Calculated properties

1. bare Mo(110) versus amorphous SiO2 with 4.1 OH per nm², initial uptake of MoOCl4 after the inhibitor acetylacetone (enol) (100 Pa; a full layer wherever it stays), precursor at 10 Pa: transition-state theory on r2SCAN+rVV10 (no better than guessing on published processes) (remark: this method missed its lab check on sticking probabilities; first steps on ideal surfaces, not a film's selectivity; one patch of a glass that a learned potential made; the slab has a lower form; this approach missed its lab check on selectivity; uptake on Mo(110) may be too high) log10 of the uptake selectivity for Mo(110) over SiO2 (ratio of rates) at 250 °C 1.2